| Crystal | Symmetry | Case | Functional | Remark | Formation energy [eV] |
|---|---|---|---|---|---|
| Ba2SnGe | P21/m | neutral Ba vacancy (next to 8 Ba, 3 Ge and 4 Sn), 32-atom cell, from the pure elements | hybrid DFT (HSE06) | doubtful: it includes the strain energy of another functional's geometry | 2.26 |